Within r2SCAN+rVV10, Cu4TiS4 (space group I-42m) is found to have a mass per unit volume of 4.68 g/cm^3, an energy relative to the most stable decomposition products of -39 meV/atom and a cohesive energy E<sub>c</sub> of 4.47 eV atom⁻¹.

ZnSr<sub>2</sub>Ge<sub>2</sub>OSe<sub>4</sub>S<sub>2</sub> (space group No. 113) was studied in r²SCAN, where its E<sub>form</sub> equals -1.35 eV atom⁻¹.

Be<sub>2</sub>CaAs<sub>2</sub> (space group No. 164) was studied in HSE, where its theoretical direct band gap equals 2.10 eV.

Within GGA-PBE, the (10-12) surface of CaCuSb (space group P63/mmc) is found to have a surface energy per unit area of 0.67 J m⁻².